Computed values

Within GGA-PBEsol, K4Na2AsBi [P-6m2] is found to have a C44 of 8.18 GPa, a Poisson's ratio (Voigt–Reuss–Hill average) of 0.245, an isotropic aggregate V_P of 3.118 km/s, a S-wave velocity of the polycrystalline material of 1.812 km/s and a θ_D^el of 182.7 K.
Ag3Pt5 [R-3m, No. 166] was studied in EAM (force field), where its C44 equals 54.14 GPa, its Poisson's ratio (Voigt–Reuss–Hill average) equals 0.376, its isotropic aggregate V_P equals 4.214 km/s, its S-wave velocity of the polycrystalline material equals 1.878 km/s and its θ_D^el equals 255.1 K.
Within PET-OMat-S (machine-learned potential), TiNi6Pb [P4/mmm] is found to have a C44 of 80.96 GPa, a Poisson's ratio (Voigt–Reuss–Hill average) of 0.314, an isotropic aggregate V_P of 5.065 km/s, a S-wave velocity of the polycrystalline material of 2.638 km/s and a θ_D^el of 376.6 K.
Within PET-MAD-S 1.6 (machine-learned potential), AuTa4C2As [P-6m2, No. 187] is found to have a C44 of 111.4 GPa, a Poisson's ratio (Voigt–Reuss–Hill average) of 0.304, an isotropic aggregate V_P of 4.731 km/s, a S-wave velocity of the polycrystalline material of 2.511 km/s and a θ_D^el of 342.7 K.
GaMgCuIr [I-4m2, No. 119] was studied in PET-MAD-S 1.6 (machine-learned potential), where its C44 equals 89.97 GPa, its Poisson's ratio (Voigt–Reuss–Hill average) equals 0.342, its isotropic aggregate V_P equals 4.478 km/s, its S-wave velocity of the polycrystalline material equals 2.192 km/s and its θ_D^el equals 304.3 K.
Al6RhCoW4 [P-3m1, No. 164] was studied in PET-OMat-S (machine-learned potential), where its C44 equals 110.8 GPa, its Poisson's ratio (Voigt–Reuss–Hill average) equals 0.231, its isotropic aggregate V_P equals 5.822 km/s, its S-wave velocity of the polycrystalline material equals 3.442 km/s and its θ_D^el equals 468.5 K.
Within PET-MAD-S 1.6 (machine-learned potential), Ti4GaSn [P-6m2] is found to have a C44 of 52.01 GPa, a Poisson's ratio (Voigt–Reuss–Hill average) of 0.282, an isotropic aggregate V_P of 5.631 km/s, a S-wave velocity of the polycrystalline material of 3.105 km/s and a θ_D^el of 399.4 K.
Ti6IrS2 [P-62m] was studied in PET-OMat-S (machine-learned potential), where its C44 equals 65.23 GPa, its Poisson's ratio (Voigt–Reuss–Hill average) equals 0.319, its isotropic aggregate V_P equals 5.831 km/s, its S-wave velocity of the polycrystalline material equals 3.009 km/s and its θ_D^el equals 403.7 K.
Within SevenNet-l3i5 (machine-learned potential), Ga2Hf3 [P4/mbm, No. 127] is found to have a C44 of 44.78 GPa, a Poisson's ratio (Voigt–Reuss–Hill average) of 0.367, an isotropic aggregate V_P of 3.928 km/s, a S-wave velocity of the polycrystalline material of 1.799 km/s and a θ_D^el of 224.6 K.
Within MACE-MPA-0 (machine-learned potential), CuIrBa2O6 [I4/m, No. 87] is found to have a C44 of 28.25 GPa, a Poisson's ratio (Voigt–Reuss–Hill average) of 0.341, an isotropic aggregate V_P of 3.967 km/s, a S-wave velocity of the polycrystalline material of 1.950 km/s and a θ_D^el of 270.2 K.
Within PET-MAD-S 1.6 (machine-learned potential), Cu2ZnTiS4 [I-4] is found to have a C44 of 30.86 GPa, a Poisson's ratio (Voigt–Reuss–Hill average) of 0.377, an isotropic aggregate V_P of 5.233 km/s, a S-wave velocity of the polycrystalline material of 2.324 km/s and a θ_D^el of 293.4 K.
Mn5B2Ga [I4/mcm, No. 140] was studied in SevenNet-0 (machine-learned potential), where its C44 equals 54.77 GPa, its Poisson's ratio (Voigt–Reuss–Hill average) equals 0.359, its isotropic aggregate V_P equals 5.828 km/s, its S-wave velocity of the polycrystalline material equals 2.736 km/s and its θ_D^el equals 418.7 K.
Within MACE-MPA-0 (machine-learned potential), Al4NiCo2Ir [R-3m, No. 166] is found to have a C44 of 74.99 GPa, a Poisson's ratio (Voigt–Reuss–Hill average) of 0.300, an isotropic aggregate V_P of 6.245 km/s, a S-wave velocity of the polycrystalline material of 3.338 km/s and a θ_D^el of 480.6 K.
MoNbSi2C4 [P3m1, No. 156] (P3m1 ordered phase, 30% dissimilar pairs) was studied in PET-OMat-S (machine-learned potential), where its C44 equals 35.90 GPa, its max. Γ phonon freq. (computed cell) equals 774.3 cm-1, its relative energy vs. the P3m1 ordering with 40% heteroatomic pairs equals -54.23 meV per atom, its Poisson's ratio (Voigt–Reuss–Hill average) equals 0.345, its isotropic aggregate V_P equals 7.478 km/s and its S-wave velocity of the polycrystalline material equals 3.636 km/s.
Within MACE-MPA-0 (machine-learned potential), CoFe3Zr2 [P63/mmc, No. 194] is found to have a C44 of 40.50 GPa, a Poisson's ratio (Voigt–Reuss–Hill average) of 0.348, an isotropic aggregate V_P of 5.231 km/s, a S-wave velocity of the polycrystalline material of 2.522 km/s and a θ_D^el of 346.1 K.
Within MACE-MPA-0 (machine-learned potential), Hf4AuCu2Ga [R-3m] is found to have a C44 of 26.03 GPa, a Poisson's ratio (Voigt–Reuss–Hill average) of 0.378, an isotropic aggregate V_P of 3.610 km/s, a S-wave velocity of the polycrystalline material of 1.601 km/s and a θ_D^el of 205.4 K.